First-principles data

Compound, System, Method, Remark, net Bader charge of the silicon atom under attack [e], Bader charge on the leaving C atom [e], Bader charge of the bromine from the molecule [e], Transferred-H Bader charge [e]
organosilicate glass (SiCOH) with CH3/Si = 1 (Si₂₂C₂₂O₃₃H₆₆ model), "reaction Si-CH3 + HBr → Si-Br + CH4 of one molecule with one Si-CH3 bond, transition-state structure for one Si–C bond (initially 1.85 Å) chosen for its low-lying TS, where the attacked Si has 2 O and 2 C neighbors and the leaving C has 3 H and 1 Si, at 111°, 111° and 113° to the bond", r²SCAN+rVV10, the glass is a bond-switching model, 2.98, -0.30, -0.69, 0.00